crystal & method & remark & result \\
\hline
SnS, doped with 10^18.4 cm⁻³ Na, grown at 700 °C with anion share 1 & VASP (PBEsol with hybrid band edges) & - & log₁₀ of the valence-band hole concentration in cm⁻³ 19.88; compensating charge density (log10 of the value in cm⁻³) 14.65; supersaturation of the dopant -0.618 eV \\
GaAs with 15% GaP, doped with 10^19.3 cm⁻³ Be, grown at 1000 °C with anion share 0.9 and 10^−1 bar of hydrogen, annealed at 550 °C & our DFT code (r2SCAN) & - & log₁₀ of the valence-band hole concentration in cm⁻³ 19.30 \\
as-grown diamond (C) with 10^19.3 cm⁻³ B doping (growth temperature 1700 °C) & VASP (PBEsol) & - & log₁₀ of the valence-band hole concentration in cm⁻³ 18.13; log₁₀ of the solubility C$_{sol}$ in cm⁻³ 20.32; supersaturation of the dopant -0.873 eV \\
solid solution of 25 mol% MoS$_{2}$ in WS$_{2}$, Ta-doped at a level of 10^20.62 cm⁻³, grown under hydrogen (10^−4 bar, 1100 °C, anion share 1) and thermally annealed at 675 °C & our DFT code (r2SCAN) & hydrogen from H2 or its compound with the anion, whichever gives it the lower chemical potential & log₁₀ of the valence-band hole concentration in cm⁻³ 20.62; supersaturation of the dopant 0.00744 eV \\